Computed values

Ag solute at the Σ5(210)[001] STGB in bcc W, substituting for W 0.3 Å from the boundary plane, one solute atom per 0.90 nm² by DFT-r2SCAN (remark: this method missed its lab check) -> segregation energy from a substitutional site in bulk W (negative if bound) -1.11 eV